NbSn3S7Se in P3m1, Bi substituting for Sn (site 3 of 3), 1 in 9 / r²SCAN+SOC (remark: doubtful: it includes the strain energy of another functional's geometry) / substitutional energy: 1.8 eV
cubic BaSnO3, point defect W_Sn, on 1 of 8 sublattice sites / r²SCAN+rVV10 (remark: doubtful) / substitutional energy: 0.3 eV
La2FeSnO6 (lanthanum iron tin oxide) in #148, neutral point defect Fe_La, vs. pure elements, 40 atoms/cell / r2SCAN (remark: not the ground state; doubtful: the run may have ended in a false, metastable or unconverged electronic or spin state) / ΔEf: 6.3 eV
intermetallic Zr2RhAu6 in #12 / r²SCAN+rVV10 / DOS near EF (about ±0.2 eV): 0.389 states/eV per atom
intermetallic La2Ir3Ga in #166, neutral point defect La_Ga, vs. pure elements, 24 atoms/cell / HSE06 (remark: doubtful: it includes the strain energy of another functional's geometry) / ΔEf: 2.5 eV
reidite (ZrSiO4) in I41/a / B1WC / calculated largest energy gap near the Fermi level: 5.831 eV / calculated energy separation between the highest filled and lowest empty states: 5.831 eV; vs expt.: ZrSiO4 (amorphous): band gap 6.0 eV
PdNb2S6 (palladium niobium sulfide) in #12, isolated sheet, 1L / optB88-vdW / formation enthalpy: -0.9 eV per atom
InAl2N3 (indium aluminum nitride) in #9, (010) face, 9.7 Å slab / LDA / ionisation energy: 5.5 eV
Ga2Al3As3Sb2 in #44 / HSE06 / mean atomic volume: 25 Å^3/atom
intermetallic Mg12RhIn3 in #123 / HSE06 / bulk elastic modulus: 47 GPa
CdZnSeTe in I212121, neutral Te vacancy (site 2 of 2), 32-atom cell, from the pure elements / HSE06 / ΔEf: 2.9 eV
intermetallic LaZn3In in #12, point defect Mg_Zn (4-fold site), on 1 of 18 sublattice sites / PET-OMAD-S (machine-learned potential) / substitutional energy: 0.1 eV
intermetallic Ti2Fe3Pt4(001) surface in #12, 15.3 Å slab / HSE06 (remark: doubtful) / vacuum work function: 4.2 eV
intermetallic SrRh2Ga2(010) surface in #70, 5.2 Å slab / HSE06 / vacuum work function: 3.9 eV
y-Y2Si2O7, point defect H_O (site 5 of 5), on 1 of 28 sublattice sites / MACE-MPA-0 (machine-learned potential) / substitutional energy: 4.7 eV
Ga2SeS4 in #87 / LDA (remark: doubtful: it includes the strain energy of another functional's geometry) / Ga2Se5–Ga2S5 mixing energy (I4/m endmembers as reference): -42.47 meV per atom